Computed values

* diamond cubic Si (space group Fd-3m), Au on Si's site next to Sb on Si's site, charge +1, spin 1/2, about Cs symmetry, nucleus: Sb with 3 Si at 2.53 to 2.54 Å and 1 Au at 2.61 Å, part of the defect, 4.08 Å from the atom with the most spin: r2SCAN on HSE06 geometries (remark: the ground state is unsure) ¹²¹Sb nuclear quadrupole coupling constant 267 MHz, atomic spin population (Voronoi partitioning) 0.011 electrons